GGA-PBEsol predicts that a Se-on-Cd substitution in chalcopyrite cadmium tin diarsenide (1-in-8 replacement) (remark: doubtful) has a net spin magnetization integrated over the cell of 0.250 Bohr magnetons and a maximum site-projected spin moment of 0.039 Bohr magnetons. r²SCAN-L predicts that a (001)-oriented surface of SrZn [Pnma] (d_slab = 6.2 Å) (remark: doubtful: it includes the strain energy of another functional's geometry) has a surface energy σ of 0.52 J/m². SOGGA predicts that neutral Cd on the Sn site in PbCdSnS3 [P3m1] (24-atom supercell, elemental reference states) has an energy of formation of -0.07 eV. AM05 predicts that AuGaSe2 [P42/m] has a computed maximum gap around the Fermi energy of 2.629 eV and a computed HOMO-LUMO gap of 2.629 eV. SG4 predicts that a neutral vacancy on the W sublattice (site 2 of 2) in NbW4MoC6 [P-6m2] (48-atom host supercell) has an average DOS within approximately ±0.4 eV of the Fermi level of 0.289 states/eV per atom. PET-MAD-S 1.6 (machine-learned potential) gives a neutral vacancy on the Te sublattice (site 2 of 3) in Pb4GeTe5 [C2/m] (30-atom supercell, elemental reference states) an energy of formation of 2.25 eV. r²SCAN gives a (110)-oriented surface of Nb3Ir4Zn [P4/mmm] (d_slab = 4.0 Å) a computed energy band gap of 0.00 eV. rev-vdW-DF2 gives neutral Nb on the Mo site (next to 6 Se) in a sheet of NbMo2SSe5 (27-atom host supercell) an average DOS within approximately ±0.4 eV of the Fermi level of 0.403 states/eV per atom.